Within vdW-DF-C09, ZrRuSi (P6̄2m, No. 189) is found to have a near-Fermi-level density of states (DOS, window half-width ≈ 0.2 eV) of 0.456 states/eV per atom.
Within GGA-PBEsol, Nb3Al (P4/mmm) (+1.5% shear strain between [110] and [001]) is found to have a near-Fermi-level density of states (DOS, window half-width ≈ 0.2 eV) of 0.673 states/eV per atom, a strain-induced change in total energy of 0.667 meV atom⁻¹ and a shearing stress (τ) of 0.856 GPa.
PdCu₂Al₃ (P4/mmm, No. 123) (-0.8% biaxial strain in the (001) plane) was studied in r²SCAN, where its near-Fermi-level density of states (DOS, window half-width ≈ 0.2 eV) equals 0.208 states/eV per atom and its average in-plane normal stress (+ tensile, − compressive) equals -0.285 GPa.
Within PBEsol+SOC, Ti3Co4 (I4/mmm) is found to have a near-Fermi-level density of states (DOS, window half-width ≈ 0.2 eV) of 1.244 states/eV per atom, a largest local spin magnetic moment μ_spin of 1.396 Bohr magnetons and a magnitude of the largest atomic orbital magnetic moment of 0.068 Bohr magnetons.